Within r2SCAN+rVV10, monoclinic Cs1 I6 K2 Rb3 (space group C2/m, no. 12) is found to have a conduction-band density-of-states effective mass of 0.34 mₑ, an effective density of states at the conduction band edge at room temperature of 5e+18 per cm³, a ΔE to next CB of 0.57 eV, a hole effective mass of 2.7 mₑ, a m_dh* of 4.5 mₑ and an effective density of states in the valence band at room temperature of 2.4e+20 per cm³.